Formula	System	Functional	Remark	Result
NH3-aided aqueous reaction of water with the HfO2 model cluster Hf(OH)3-OHf(OH)3 that breaks the Hf–O bond	3 further explicit waters, etchant at 1 mol/L, hydrolysis	r2SCAN-D4/SMD//B3LYP-D4	this method missed its lab check; the metal has fewer neighbors than in many solids, so may react far more easily than its film; the metal may hold too few waters; ωB97M-V's barriers on metals are below measured ones; forms with a further bridge, which can be much lower, were left out	Gibbs energy barrier at 25 °C (largest rise from the reactants or any minimum reached first) 53.6 kJ/mol; log10 of the Eyring rate per bond in s⁻¹ (25 °C, 1 mol/L of etchant) 3.4
aqueous cleavage of the Si-O bond of Si((CH2)3NH2)(OH)2-OSiH3 (a cluster model of a low-k film or a silane's monolayer) by OH⁻	3 further explicit waters, etchant at 1 mol/L, associative path	ωB97M-V/SMD//B3LYP-D4	this method missed its lab check	Gibbs energy barrier at 25 °C (largest rise from the reactants or any minimum reached first) 59.1 kJ/mol; log10 of the Eyring rate per bond in s⁻¹ (25 °C, 1 mol/L of etchant) 2.4; log10 of the second-order Eyring rate constant per bond in L mol⁻¹ s⁻¹ (25 °C, dilute limit) 3.5
the aqueous cleavage of the Si-O bond of Si(OSiH3)2(CH3)-OSiH3 (a cluster model of a low-k organosilicate) by NH2OH (by its O)	3 further explicit waters, etchant at 1 mol/L, associative path	LC-ωPBE-D3(BJ)/SMD//B3LYP-D4	this method missed its lab check	Gibbs energy barrier at 25 °C (largest rise from the reactants or any minimum reached first) 97.5 kJ/mol; log10 of the Eyring rate per bond in s⁻¹ (25 °C, 1 mol/L of etchant) -4.3
Ge cluster model GeH2(OH)-GeH3 undergoing Ge-Ge oxidation by HO2⁻ in water	3 further explicit waters, etchant at 1 mol/L, an alternative to the lowest path found, multistep oxidation	r2SCAN-D4/SMD//B3LYP-D4	this method missed its lab check; rough, as a constrained structure stands in for a saddle; ωB97M-V's barriers for Ge and SiGe are far above those from measured etch rates	Gibbs energy barrier at 25 °C (largest rise from the reactants or any minimum reached first) 43.2 kJ/mol